First-principles data

Task: estimate the optB88-vdW result for silicon monophosphide (SiP) (space group P3̄m1) (-1% biaxial strain in the (0001) plane).
Answer: strain energy per atom 2.489 meV per atom and mean biaxial stress (tension positive) -1.892 GPa

Q: What does PET-OMat-S (machine-learned potential) give for MgZn₂O₃ (space group I4̄m2) (-1% biaxial strain in the (001) plane)?
A: The strain energy per atom is 0.879 meV per atom and the mean biaxial stress (tension positive) is -1.153 GPa.

Q: What does MACE-MPA-0 (machine-learned potential) give for ordered Ba₀.₂Ca₀.₈Te (space group C2/m) (-4.5% biaxial strain in the (001) plane, other dimensions held)?
A: The strain energy per atom is 42.15 meV per atom and the mean biaxial stress (tension positive) is -4.797 GPa.

Task: estimate the PBEsol result for magnesium boronitride (Mg₃BN₃) (space group P4/mmm) (-1% uniaxial strain along [001]).
Answer: strain energy per atom 0.946 meV per atom and axial stress under uniaxial loading (tensile positive) -2.558 GPa

Q: What does PET-OMat-S (machine-learned potential) give for magnesium germanium nitride (MgGeN₂) (space group R3m) (+1% biaxial strain in the (10-10) plane)?
A: The strain energy per atom is 1.937 meV per atom and the mean biaxial stress (tension positive) is 2.501 GPa.

Task: estimate the PBEsol result for Sc₂InN₃ (space group Immm) (+0.8% biaxial strain in the (010) plane).
Answer: strain energy per atom 1.587 meV per atom and mean biaxial stress (tension positive) 2.874 GPa

Task: estimate the LDA result for 1T-hafnium(IV) sulfide (space group P3̄m1) (+2% uniaxial strain along [1-100]).
Answer: strain energy per atom 3.452 meV per atom and axial stress under uniaxial loading (tensile positive) 2.818 GPa

Q: What does PBEsol+D3 give for B3 zinc monoxide (+1.5% uniaxial strain along [001])?
A: The strain energy per atom is 0.378 meV per atom and the axial stress under uniaxial loading (tensile positive) is 0.692 GPa.

Q: What does PET-OMAD-S (machine-learned potential) give for AgCuAl₂Te₄ (space group I4̄) (+2% biaxial strain in the (100) plane)?
A: The strain energy per atom is 3.825 meV per atom and the mean biaxial stress (tension positive) is 1.056 GPa.

Task: estimate the non-SCC DFTB (tight binding) result for boron nitride (BN) (space group F4̄3m) (+3.6% uniaxial strain along [111]).
Answer: strain energy per atom 14.62 meV per atom and axial stress under uniaxial loading (tensile positive) 18.84 GPa

Task: estimate the PBEsol result for zinc-blende beryllium monosulfide (+1.5% biaxial strain in the (110) plane, other dimensions held).
Answer: strain energy per atom 4.249 meV per atom and mean biaxial stress (tension positive) 3.455 GPa

Task: estimate the r2SCAN result for MgZrIrIn (space group F4̄3m) (+3% biaxial strain in the (001) plane).
Answer: strain energy per atom 11.84 meV per atom and mean biaxial stress (tension positive) 3.657 GPa

Q: What does PBEsol give for InGa₄PAs₄ (space group R3m) (+0.75% biaxial strain in the (0001) plane)?
A: The strain energy per atom is 1.193 meV per atom and the mean biaxial stress (tension positive) is 1.084 GPa.

Task: estimate the SevenNet-0 (machine-learned potential) result for Ba3SrNb2O9 (space group P-3m1) (-4.5% biaxial strain in the (10-10) plane, other dimensions held).
Answer: strain energy per atom 45.33 meV per atom and mean biaxial stress (tension positive) -11.38 GPa

Q: What does PBEsol give for CuBC4N4 (space group P-43m) (+2.4% biaxial strain in the (111) plane, other dimensions held)?
A: The strain energy per atom is 7.977 meV per atom and the mean biaxial stress (tension positive) is 3.263 GPa.

Task: estimate the PET-MAD-S 1.6 (machine-learned potential) result for Mo₂P₃ (space group P6̄m2) (+2.25% biaxial strain in the (0001) plane, other dimensions held).
Answer: strain energy per atom 16.18 meV per atom and mean biaxial stress (tension positive) 7.254 GPa

Task: estimate the PET-OMat-S (machine-learned potential) result for LuMoO₄Cl (space group P1̄) (+2% biaxial strain in the (001) plane, other dimensions held).
Answer: strain energy per atom 7.700 meV per atom and mean biaxial stress (tension positive) 3.407 GPa

Task: estimate the PET-OMat-S (machine-learned potential) result for TiCu2Al (space group Fm-3m) (-1.5% uniaxial strain along [110]).
Answer: strain energy per atom 1.381 meV per atom and axial stress under uniaxial loading (tensile positive) -2.107 GPa

Task: estimate the optPBE-vdW result for CsCuSe (space group Cmcm) (-1.2% uniaxial strain along [100]).
Answer: strain energy per atom 0.282 meV per atom and axial stress under uniaxial loading (tensile positive) -0.184 GPa

Task: estimate the PBEsol result for MnAu2Ga (space group Fm-3m) (-1.2% uniaxial strain along [110]) (remark: doubtful: a reported test of magnetic order or of stability may not show what is said of it).
Answer: strain energy per atom -0.092 meV per atom

Q: What does PET-OMat-S (machine-learned potential) give for α-ZnP2 (space group P43212) (-2.25% uniaxial strain along [001], other dimensions held)?
A: The strain energy per atom is 3.779 meV per atom and the axial stress under uniaxial loading (tensile positive) is -2.697 GPa.

Task: estimate the r2SCAN result for NaFeS₃ (space group R3̄) (+2% biaxial strain in the (0001) plane, other dimensions held).
Answer: strain energy per atom 7.444 meV per atom and mean biaxial stress (tension positive) 2.965 GPa

Q: What does r2SCAN give for RbCl2F (space group P4/mmm) (-0.5% uniaxial strain along [100])?
A: The strain energy per atom is 0.052 meV per atom and the axial stress under uniaxial loading (tensile positive) is -0.124 GPa.

Q: What does PET-OMat-S (machine-learned potential) give for 33R-carborundum (-0.5% biaxial strain in the (11-20) plane)?
A: The strain energy per atom is 0.922 meV per atom and the mean biaxial stress (tension positive) is -2.775 GPa.